DFT results

- HfZrIn (#129), (110) plane strained biaxially by -2.4%: LDA D(E) averaged from about 0.2 eV below to about 0.2 eV above EF 0.895 states/eV per atom
- In2GaAsP2 (Cm): SCAN D(E) averaged from about 0.2 eV below to about 0.2 eV above EF 0.212 states/eV per atom
- MgSe2 (R-3m), +2.4% biaxial strain in the (0001) plane: PBEsol D(E) averaged from about 0.2 eV below to about 0.2 eV above EF 0.087 states/eV per atom, strain energy per atom 7.511 meV/atom, average in-plane stress (σxx + σyy)/2 (tensile > 0) 1.974 GPa
- SrAlO3 (#221), shear strain of +4.5% between the [110] and [001] directions: AM05 D(E) averaged from about 0.2 eV below to about 0.2 eV above EF 0.729 states/eV per atom, strain energy per atom 4.729 meV/atom, shearing stress 3.262 GPa
- Y2Sc2CSb2 (#139): rVV10 D(E) averaged from about 0.2 eV below to about 0.2 eV above EF 0.960 states/eV per atom
- CoGaGe (#216): r2SCAN+rVV10 D(E) averaged from about 0.2 eV below to about 0.2 eV above EF 0.615 states/eV per atom, average Fermi velocity 6.181 10⁵ m/s, directionally averaged bare plasma frequency 6.780 eV, product of resistivity and electron mean free path, averaged over directions 7.151 10⁻¹⁶ Ω m²
- Ba2Y2LiAg3 (#107), ε_[001] = -0.5%, uniaxial: SOGGA11 D(E) averaged from about 0.2 eV below to about 0.2 eV above EF 0.994 states/eV per atom, strain energy per atom 0.185 meV/atom, uniaxial stress σ (positive in tension) -0.207 GPa
- Co3Ge2 (#166): optB88-vdW D(E) averaged from about 0.2 eV below to about 0.2 eV above EF 1.234 states/eV per atom, spin polarisation near the Fermi level -51.06 %, largest on-site spin moment 0.390 μ_B
- RhPt (#166): HSE06 D(E) averaged from about 0.2 eV below to about 0.2 eV above EF 1.186 states/eV per atom, average Fermi velocity 5.381 10⁵ m/s
- Hf4PtRh (#123): HISS D(E) averaged from about 0.2 eV below to about 0.2 eV above EF 0.581 states/eV per atom
- ε-Fe: r²SCAN D(E) averaged from about 0.2 eV below to about 0.2 eV above EF 1.163 states/eV per atom, average Fermi velocity 3.712 10⁵ m/s, elastic tensor component C12 195.2 GPa, elastic tensor component C13 165.4 GPa, elastic tensor component C44 181.2 GPa
- Ru6ZnSi (#123), with the lattice vectors of Fe6ZnSi: PBEsol (remark: doubtful: it relaxed to a cell whose proportions differ from the given one's by over 8%) D(E) averaged from about 0.2 eV below to about 0.2 eV above EF 0.969 states/eV per atom